DFT results

compound & functional & remark & result \\
\hline
the reaction Al(CH3CH(CH2)CH3)2* + RuCl4* → Al(CH3CH(CH2)CH3)2Cl* + RuCl3* on Al-terminated RuAl(100) & rev-vdW-DF2 & the barrier may be too low, as DFT didn't follow the whole path & Ru–Cl distance in the transition state, breaking bond 2.79 Å; d(Al–Cl) at the transition state for the incipient bond 2.72 Å; magnitude of the imaginary frequency at the transition state in the rigid-slab approximation 109 1/cm; net atomic Bader charges summed over the adsorbate in the transition state -2.72 e; ZPE correction to E$_a$,fwd 0.01 eV \\
the reaction Zn(C2H5)* + RuCl4* → Zn(C2H5)Cl* + RuCl3* on Ru(0001) & rev-vdW-DF2 & DFT didn't follow the whole path; a reactant or product has no intact minimum & Ru–Cl distance in the transition state, breaking bond 2.28 Å; d(Zn–Cl) at the transition state for the incipient bond 3.59 Å; magnitude of the imaginary frequency at the transition state in the rigid-slab approximation 11 1/cm; net atomic Bader charges summed over the adsorbate in the transition state -0.64 e; ZPE correction to E$_a$,fwd -0.02 eV \\